Simulation summary

Compound; Case; Functional; Remark; Result
interstitial water molecule (undissociated or as an OH pair) in a-In2O3; at a site beside a void where it rests at charge 0 as two hydroxyls, with O bonded to In at 2.20 Å, In at 2.23 Å, and O bonded to In at 2.20 Å, In at 2.35 Å, In at 2.42 Å, Fermi level at the conduction band minimum, against water vapour; HISS; "a learned potential made the glass; not checked against measurements, and a related check on crystals missed; without dispersion; one site in one model"; formation energy (charge 0) -1.29 eV
interstitial H near the interface of amorphous Al2O3 on amorphous InGa3Zn2O8; 0.6 Å into the amorphous Al2O3 from interface 1, bonded to 1 O at charge +1, bonded to 2 O at charge -1, Fermi level at the VBM of amorphous InGa3Zn2O8, against H2 molecules; hybrid DFT (HSE06); "one site in one model; not checked against measurements"; formation energy (charge +1) -3.31 eV